DFT results

- monoclinic HfO2, interstitial N atom paired with an interstitial H atom, charge +1, spin 1/2, about C1 symmetry, nucleus: Hf with 7 O at 2.05 to 2.33 Å and 1 N at 2.18 Å, 2.18 Å from the atom with the most spin: r2SCAN on HSE06 geometries (remark: this charge is never the stable one; the isotropic part lacks core polarization) isotropic hyperfine coupling constant of ¹⁷⁷Hf -12.9 MHz, b(¹⁷⁷Hf) in A∥ = a + 2b 0.37 MHz